compound, symmetry, case, theory, density of states within about 0.4 eV of the Fermi level [states/eV per atom]
Sc10Ge3Te3, P-62m, "V_Sc^{×} (next to 2 Ge, 10 Sc and 3 Te), supercell of 32 atoms", vdW-DF3-opt2, 0.898